Computed values

Within DFT (PBE), ordered AlAs₀.₂₅P₀.₇₅ (P-43m) is found to have a computed minimum direct energy gap of 1.309 eV.